Computed values

* gas-phase reaction SiH(CH3)3 + CH3OH → Si(CH3)3(OCH3) + H2: ωB97X-D3(BJ) entropy change from separated reactants to the transition state on the singlet potential energy surface at 298 K and 1 bar -156.5 J/(mol K), zero-point vibrational energy contribution to the enthalpy of activation from separated reactants along the singlet path -5.5 kJ/mol
* the aqueous cleavage of the B-N bond of B(OH)2-NHBH2 (a cluster model of boron nitride) by HF, 3 further explicit waters, etchant at 1 mol/L, associative path: ωB97M-V/SMD//B3LYP-D4 (remark: this method missed its lab check) electronic energy change from the isolated reactants to the product complex -60.5 kJ/mol
* hydrogen interstitial defect in amorphous In-Ga-Zn oxide of metal composition In:Ga:Zn = 10:1:1: DD-PBE0 (remark: a learned potential made the glass; leaves out levels buried in the valence band) standard deviation across sites of the occupied Kohn–Sham hydrogen level, in the -1 charge state 0.17 eV
* gaseous Zr(C5H4SiMe3)(C7H7) (C5H4SiMe3 has SMILES C[Si](C)(C)c1cc[cH-]c1, C7H7 has SMILES C1=CC=C[CH-]C=C1), from the crystal with space group P21/c, 4 formula units per primitive cell: rev-vdW-DF2 electric dipole moment 1.92 D, lowest harmonic frequency ω_min 17 cm-1, d_avg(Zr–C) 2.412 angstrom
* diamond(111) with 1 ML of H (one on each surface C atom), band of the symmetric Hf-Cl stretch of Cl bonded to Hf (one mode per cell) at the reacting site after the step C-H* + HfCl4 → C-HfCl3* + HCl, supercell cross-section 0.9 nm²: PBEsol (remark: not checked against measurements; the product may have lower forms; less sure, as it couples to atoms that were held) infrared band strength per cell for out-of-plane polarisation 17 km/mol
* Zn and Zr co-doped wurtzite AlN (4.17% and 4.17% of cation sites, respectively), fully relaxed Al44Zn2Zr2N48 supercell, one special quasi-random structure: r2SCAN+rVV10 (remark: not checked against measurements) a-axis lattice constant 3.133 angstrom, c lattice parameter 4.997 angstrom
* loss of neutral Sr from gas-phase Sr(OH)⁺ to give OH⁺: ωB97M-V//ωB97X-D3(BJ) (remark: not checked against measurements) D(0 K) 11.91 eV
* amorphous indium gallium zinc oxide with an atomic ratio of In:Ga:Zn = 2:1:1, O atom (bonded to 2 Ga and 2 Zn; 2.82 Å from the defect) at an O vacancy (charge +2; the missing O was bonded to 1 In and 2 Ga; nearest metals In at 2.0 Å, Ga at 2.6 Å, Ga at 2.7 Å, Zn at 3.1 Å and Zn at 3.3 Å): LAK on r2SCAN geometries (remark: such values missed their lab check; a learned potential made the glass; the sign means little, as η is near 1) C_Q(¹⁷O) 3.01 MHz
* amorphous form of InGaZnO4, Zn atom (bonded to 5 O; 3.51 Å from the defect) at an O vacancy (charge +2; the missing O was bonded to 1 In, 2 Ga and 1 Zn; nearest metals Ga at 2.3 Å, In at 2.4 Å, Ga at 2.5 Å, Ga at 2.8 Å and Zn at 2.9 Å): LAK on r2SCAN geometries (remark: such values missed their lab check; a learned potential made the glass; the sign means little, as η is near 1) C_Q (e²qQ/h) of ⁶⁷Zn 20.2 MHz
* gaseous Al2(NiPr2)2H4 in the saturated vapor over solid Al2(NiPr2)2H4, crystalline molecular solid, C2/c symmetry, primitive-cell Z = 2: PBE0-D4//rev-vdW-DF2 (remark: the same calculation in rev-vdW-DF2 missed its lab check on differences between like compounds; melting and decomposition are ignored; this method overstates metal-organics' vapor pressures, on average over tenfold; a very soft mode may overstate the entropy and pressure) mole fraction at T(P_vap = 1 Torr) 1
* D019 MgCd3, geometry optimized at the r²SCAN level: r2SCAN + SOC ballistic conductance per unit area across the (0001) plane 0.567 ×10¹⁵ S/m², ballistic conductance per unit area across the (10-10) plane 0.563 ×10¹⁵ S/m², ballistic conductance per unit area across the (11-20) plane 0.574 ×10¹⁵ S/m², ballistic conductance per unit area across the (10-11) plane 0.587 ×10¹⁵ S/m²
* N-adsorbed Mo(100) (θ = 10.1 N/nm², initially adsorbate-free surface), 0.79 nm^2 surface supercell: r2SCAN+rVV10 (remark: a rebuilt layer, which a real surface needn't reach; r2SCAN+rVV10's magnetism here may be an artefact) mean QTAIM (Bader) atomic charge of added N bonded to 5 Mo -1.46 e, r(N-Mo), average bond length for added N atoms bonded to 5 Mo 2.203 angstrom
* product adduct in the gas-phase ligand-exchange reaction of CoCl2 with AlH3 to give CoHCl and AlH2Cl, on the quartet potential energy surface: r2SCAN-D4//ωB97X-D3(BJ) (remark: not checked against measurements) ΔH_298 with respect to the isolated reactants -159.0 kJ/mol
* the aqueous oxidation of the Si-H bond of SiF3-H by HO2⁻, 3 further explicit waters, etchant at 1 mol/L, multistep oxidation: ωB97M-V/SMD//B3LYP-D4 (remark: this method missed its lab check) electronic energy change on forming the reactant complex from the isolated reactants -16.0 kJ/mol, relative electronic energy of the adduct intermediate (separated reactants set to zero) -120.0 kJ/mol, electronic energy change from the isolated reactants to the product complex -585.1 kJ/mol
* slab model of the orthorhombic Pca21 ZrO2 (001) surface (free-standing, 4 cation layers), polar axis [001], adsorbed species: OH⁻ (positive face) and H⁺ (negative face), 1 each per 27 Å²: HSE06 on r2SCAN+rVV10 geometries (remark: not checked against measurements) E_surf (mean of both faces, relative to the crystal and free H2O at 0 K) 1.16 J m-2, relative energy ΔE taking the bulk m-phase (P21/c) and isolated H2O at 0 K as zero 544.3 meV per cation, ΔE_bulk of the parent phase relative to the m-phase (P21/c) 62.7 meV per cation
* chlorine-on-oxygen substitutional defect in amorphous indium-gallium-zinc oxide (In:Ga:Zn molar ratio of 5:1:6), charge +1, as a chloride ion, with Cl bonded to Zn at 2.41 Å, Zn at 2.53 Å, In at 2.63 Å: r²SCAN (remark: a learned potential made the glass) highest harmonic LVM wavenumber of the defect in a rigid host 272 cm-1, Bader charge of that Cl -0.68 e
* a free-standing (110) film of 6 cation layers cut from tetragonal (P42/nmc) HfO2, indexed on a 3.6 × 3.6 × 5.2 Å cell, with 1 × (3 O replaced by 2 N) on each face per 26 Å² cell: HSE06 on r2SCAN+rVV10 geometries (remark: this method missed its lab check; it may have no barrier to the lower form; only metastable; the k-mesh can miss a band edge) ionisation potential from the bulk valence band maximum averaged over the two faces 9.23 eV
* reaction Ru(CO)* → Ru* + CO* on Ru(0001) precovered with 9.8 CO per nm², cell cross-section 1.02 nm^2: harmonic transition-state theory on optB88-vdW//rev-vdW-DF2 (remark: the same calculation in rev-vdW-DF2 missed its lab check on clean surfaces' barriers; an adsorbed state may be short-lived; only an estimate, as no saddle converged; may be too fast, as any rise to the separated fragments isn't counted) log₁₀ of the forward rate constant kf (s⁻¹) at 200 °C 11.5, log₁₀ of the forward rate constant kf (s⁻¹) at 300 °C 11.7, log₁₀ of the forward rate constant kf (s⁻¹) at 400 °C 11.9
* interstitial Zn in Si-rich a-SiN:H (13 at.% H), cell average, taking the minimum-energy configuration from each cell: DD-PBE0 on r2SCAN geometries (remark: not checked against measurements; the glass is a bond-switching model) (2+/0) CTL above the VBM 1.22 eV
* Li atom occupying an W site in amorphous W2N, average over sites: PBEsol on r2SCAN geometries (remark: not checked against measurements; a learned potential made the glass; some hops differ from the host atom's; sites were chosen for an easy hop of the host's atom) binding energy to a neighboring W vacancy (positive = attractive) 0.03 eV, Ea(vacancy hop) − Ea(W self-hop), from barrier difference minus vacancy binding -1.51 eV
* InGaZnO4:W (R3m, 11.1% substitution on the In site, [W] = 1.4×10²¹ cm⁻³), crystalline, Ga and Zn in distinct layers, ordered neutral dopants, lattice constants fixed at pristine r2SCAN values, dopant site symmetry m, SOC neglected: HSE06 on r2SCAN geometries (remark: not checked against measurements; dopant states pin the Fermi level, so the carrier count is an estimate) mean energy of the majority-spin W d level in the conduction band (above the valence band edge) 3.37 eV, bottom of the majority-spin W d level in the conduction band (above the valence band edge) 3.27 eV, top of the majority-spin W d level in the conduction band (above the valence band edge) 3.53 eV, filling of the majority-spin W d level in the conduction band 100 %, share on W of the majority-spin W d level in the conduction band 76 %
* amorphous TiO2 with 4.1 OH per nm², reaction [C4H9S]* + HfCl4 → Cl* + [C4H9S]HfCl3 at a full inhibitor layer of butanethiol (bound by BuSH + OH* → C4H9S* + H2O; 2.7 per nm²), 1.46 nm² cell: HSE06-D3(BJ)//r2SCAN+rVV10 (remark: not checked against measurements; in the adsorbed product the ligand only bridges to the surface; one patch of a glass that a learned potential made) reaction energy from the separated reactants to the adsorbed products -1.48 eV
* Sr-doped wurtzite ZnO with Sr on 25% of cation sites, no applied stress, one SQS realization with cell contents Zn36Sr12O48, uniformly poled (one domain): r2SCAN+rVV10 (remark: this method missed its lab check) clamped-film piezoelectric coefficient d33,f along c 9.40 pm/V
* beta-silicon nitride in #176, tin-for-silicon substitution, charge -1, spin 1/2, about Cs symmetry, nucleus: Sn with 4 N at 2.03 to 2.11 Å, part of the defect and with the most spin: DD-PBE0 on HSE06 geometries (remark: this charge is never the stable one; the isotropic part lacks core polarization) isotropic ¹¹⁹Sn hyperfine coupling constant A_iso -11395 MHz, anisotropic part (A∥ − a)/2 of the ¹¹⁹Sn hyperfine interaction -201 MHz